{"compound": "orthorhombic LiFeGeO4", "space_group": "Pnma, no. 62", "system": "ion: Li, by: vacancy, directions: 1", "method": "a learned potential (on structures that it relaxed and DFT didn't)", "ML-potential V_Li hopping barrier E_mig for the easiest percolating pathway [eV]": 0.14}
{"compound": "LiBaLaWO6", "space_group": "Pc", "system": "ion: Li, by: vacancy, directions: 1", "method": "a learned potential (on structures that it relaxed and DFT didn't)", "ML-potential V_Li hopping barrier E_mig for the easiest percolating pathway [eV]": 3.00}
{"compound": "monoclinic Li3Fe5O8", "space_group": "P2_1/m, no. 11", "system": "ion: Li, by: vacancy, directions: 1", "method": "a learned potential (on structures that it relaxed and DFT didn't)", "ML-potential V_Li hopping barrier E_mig for the easiest percolating pathway [eV]": 0.24}